Computed values

- rutile TiO2 (P42/mnm), F on O's site next to F on O's site, charge +1, spin 1/2, about C1 symmetry, nucleus: Ti with 6 O at 1.86 to 2.03 Å, 2.87 Å from the atom with the most spin: r²SCAN on HSE06 geometries (remark: not checked against measurements; this charge is never the stable one) ⁴⁷Ti quadrupolar coupling constant 24.4 MHz
- monoclinic HfO2 (P21/c, No. 14), Li interstitial defect neighboring a Ca dopant on a Hf site, charge 0, spin 1/2, about C1 symmetry, nucleus: O with 3 Hf at 2.11 to 2.15 Å and 1 O at 2.29 Å, 2.29 Å from the atom with the most spin: DFT-HSE06 (remark: this charge is never the stable one) oxygen-17 hyperfine interaction tensor eigenvalue closest to zero 4.75 MHz, intermediate-magnitude principal value of the ¹⁷O hyperfine tensor 5.77 MHz, principal component of A(¹⁷O) with the largest absolute value -182 MHz, core contribution to the ¹⁷O Fermi contact term 53.3 MHz